## SiBCN glass (H atomic fraction 8%, model stoichiometry Si28B24N54C8H10), reaction Si-C + CH3OH → Si-OCH3 + H-C of one molecule with one Si-C bond, at one 1.93 Å bond picked for a low transition state, with the attacked Si bonded to 3 N and 1 C, and the leaving C to 2 B and 2 Si at angles of 95°, 112° and 129° to the bond
PBE0-D3(BJ) on r2SCAN+rVV10 geometries results
remark: the glass is a bond-switching model; this glass's gap and easiest reactions may be those of defects
calculated electronic gap of the cell at k = 0 before the gas molecule enters: 4.30 eV
calculated Γ-point band gap of the supercell in the pre-reaction complex: 4.27 eV
calculated E_g(Γ) at the transition state: 4.23 eV
calculated cell bandgap at the Γ point after the reaction: 4.37 eV

## amorphous Si40O70 cell representing SiOₓ at x = 1.75, reaction Si-O + HBr → Si-Br + H-O of one molecule with one Si-O bond, at one 1.63 Å bond picked for a low transition state, with the attacked Si bonded to 3 O and 1 Si, and the leaving O to 2 Si at an angle of 129° to the bond
PBE0-D3(BJ) on r2SCAN+rVV10 geometries results
remark: the glass is a bond-switching model
calculated electronic gap of the cell at k = 0 before the gas molecule enters: 6.54 eV
calculated Γ-point band gap of the supercell in the pre-reaction complex: 6.53 eV
calculated cell bandgap at the Γ point after the reaction: 6.59 eV

## GeSe2 in the amorphous state, reaction Ge-Se + HBr → Ge-Br + H-Se of one molecule with one Ge-Se bond, at one 2.65 Å bond picked as typical, with the attacked Ge bonded to 3 Se, and the leaving Se to 3 Ge at angles of 97° and 105° to the bond
PBE0-D3(BJ) on r2SCAN+rVV10 geometries results
remark: a learned potential made the glass
calculated electronic gap of the cell at k = 0 before the gas molecule enters: 2.25 eV
calculated Γ-point band gap of the supercell in the pre-reaction complex: 2.28 eV

## GeO2 in the amorphous state, reaction Ge-O + HBr → Ge-Br + H-O of one molecule with one Ge-O bond, at one 1.76 Å bond picked as typical, with the attacked Ge bonded to 4 O, and the leaving O to 2 Ge at an angle of 116° to the bond
PBE0-D3(BJ) on r2SCAN+rVV10 geometries results
remark: a learned potential made the glass; the attacked bond doesn't fully break
calculated cell bandgap at the Γ point after the reaction: 4.85 eV

## amorphous Ta2O5, reaction Ta-O + HBr → Ta-Br + H-O of one molecule with one Ta-O bond, at one 1.9 Å bond picked as typical, with the attacked Ta bonded to 6 O, and the leaving O to 3 Ta at angles of 125° and 140° to the bond
PBE0-D3(BJ) on r2SCAN+rVV10 geometries results
remark: a learned potential made the glass
calculated electronic gap of the cell at k = 0 before the gas molecule enters: 5.52 eV

## Hf2Si2O5N2 in the amorphous state, reaction Hf-O + HCl → Hf-Cl + H-O of one molecule with one Hf-O bond, at one 2.24 Å bond picked for a low transition state, with the attacked Hf bonded to 3 O and 2 N, and the leaving O to 1 Si and 2 Hf at angles of 110° and 112° to the bond
PBE0-D3(BJ) on r2SCAN+rVV10 geometries results
remark: a learned potential made the glass; the molecule falls apart with no barrier; the attacked bond doesn't fully break
calculated cell bandgap at the Γ point after the reaction: 4.88 eV

## SrTiO3 in the amorphous state, reaction Sr-O + HF → Sr-F + H-O of one molecule with one Sr-O bond, at one 2.54 Å bond picked for a low product, with the attacked Sr bonded to 7 O, and the leaving O to 1 Ti and 3 Sr at angles of 100°, 104° and 146° to the bond
PBE0-D3(BJ) on r2SCAN+rVV10 geometries results
remark: a learned potential made the glass
calculated electronic gap of the cell at k = 0 before the gas molecule enters: 5.65 eV

## amorphous Al2SiO5, reaction Al-O + H2 → Al-H + H-O of one molecule with one Al-O bond, at one 1.74 Å bond picked as typical, with the attacked Al bonded to 4 O, and the leaving O to 3 Al at angles of 100° and 129° to the bond
PBE0-D3(BJ) on r2SCAN+rVV10 geometries results
remark: a learned potential made the glass
calculated electronic gap of the cell at k = 0 before the gas molecule enters: 6.47 eV
calculated Γ-point band gap of the supercell in the pre-reaction complex: 6.54 eV

## InGaZnO4 in the amorphous state, reaction Ga-O + HBr → Ga-Br + H-O of one molecule with one Ga-O bond, at one 1.87 Å bond picked for a low transition state, with the attacked Ga bonded to 5 O, and the leaving O to 2 Ga and 1 Zn at angles of 115° and 123° to the bond
r2SCAN+rVV10 results
remark: a learned potential made the glass
calculated electronic gap of the cell at k = 0 before the gas molecule enters: 1.43 eV

## a-SiC:H with 42 at.% H (modeled as Si40C44H60), reaction Si-CH3 + CH3OH → Si-OCH3 + CH4 of one molecule with one Si-CH3 bond, at one 1.87 Å bond picked for a low transition state, with the attacked Si bonded to 1 H and 3 C, and the leaving C to 3 H and 1 Si at angles of 107°, 112° and 114° to the bond
PBE0-D3(BJ) on r2SCAN+rVV10 geometries results
remark: the glass is a bond-switching model
calculated electronic gap of the cell at k = 0 before the gas molecule enters: 4.32 eV
calculated Γ-point band gap of the supercell in the pre-reaction complex: 4.32 eV
calculated E_g(Γ) at the transition state: 4.29 eV
calculated cell bandgap at the Γ point after the reaction: 4.33 eV

## amorphous Ga2O3, reaction Ga-O + HCl → Ga-Cl + H-O of one molecule with one Ga-O bond, at one 2.01 Å bond picked as typical, with the attacked Ga bonded to 6 O, and the leaving O to 3 Ga at angles of 107° and 131° to the bond
r2SCAN+rVV10 results
remark: a learned potential made the glass
calculated electronic gap of the cell at k = 0 before the gas molecule enters: 2.40 eV